| Crystal | System | Functional | Remark | Result |
|---|---|---|---|---|
| gaseous Cr(CO)5(CNMe) | name: pentacarbonyl(methyl isocyanide)chromium | r²SCAN-D4//ωB97X-D3(BJ) | not checked against measurements | adiabatic electron affinity (anion is a weakly bound complex of fragments) 0.72 eV; negative-ion vertical detachment energy (ion made up of loosely held fragments) 3.00 eV |
| gaseous InF3(CO) | name: carbonyltrifluoroindium | ωB97M-V//ωB97X-D3(BJ) | not checked against measurements | adiabatic electron affinity (anion is a weakly bound complex of fragments) 2.13 eV; negative-ion vertical detachment energy (ion made up of loosely held fragments) 3.66 eV |
| gaseous MoCp | name: (cyclopentadienyl)molybdenum | PBE0-D3(BJ)//ωB97X-D3(BJ) | - | adiabatic electron affinity (EA_a) 0.97 eV |
| gaseous S(NEtMe)2 | name: bis(ethylmethylamido)sulfur | ωB97M-V//ωB97X-D3(BJ) | not checked against measurements; the ion is at best metastable | adiabatic electron affinity (anion is a weakly bound complex of fragments) -0.42 eV; negative-ion vertical detachment energy (ion made up of loosely held fragments) 1.97 eV |
| gaseous ZnMe2(NCMe) | name: (acetonitrile)dimethylzinc | CCSD(T)//ωB97X-D3(BJ) | not checked against measurements; the ion is at best metastable; a dipole-bound anion wouldn't show in this basis | adiabatic electron affinity (EA_a) -0.15 eV |
| gaseous AsMe2(OiPr) | name: isopropoxydimethylarsine | B2GP-PLYP-D3(BJ)//ωB97X-D3(BJ) | not checked against measurements; the ion is at best metastable | adiabatic electron affinity (EA_a) -0.66 eV; vertical electron detachment energy of the anion 0.88 eV |
| gaseous GaMe2(PH3) | name: dimethyl(phosphine)gallium | r²SCAN-D4//ωB97X-D3(BJ) | not checked against measurements | adiabatic electron affinity (anion is a weakly bound complex of fragments) 0.65 eV; negative-ion vertical detachment energy (ion made up of loosely held fragments) 1.31 eV |
| gaseous Mn(Me-amd) | name: (N,N'-dimethylacetamidinato)manganese | ωB97M-V//ωB97X-D3(BJ) | not checked against measurements | adiabatic electron affinity (EA_a) 0.44 eV |
| gaseous SbH(iPr)2 | name: hydridodiisopropylantimony | B2GP-PLYP-D3(BJ)//ωB97X-D3(BJ) | not checked against measurements; the ion is at best metastable | adiabatic electron affinity (EA_a) -0.69 eV; vertical electron detachment energy of the anion 0.33 eV |
| gaseous Mo(NH3) | name: amminemolybdenum | B2GP-PLYP-D3(BJ)//ωB97X-D3(BJ) | not checked against measurements; a ground state's spin is unsure | adiabatic electron affinity (anion is a weakly bound complex of fragments) 0.50 eV |